Calculated properties

At the PBEsol level, Ru₄Pt₄Sb (space group Cmmm) (compare: mixture) shows an electronic band gap from the PBE functional revised for solids (PBEsol) of 0.00 eV.
At the PBEsol level, LiBiSe₂ (space group P-3m1) (compare: structure) shows an electronic band gap from the PBE functional revised for solids (PBEsol) of 0.96 eV.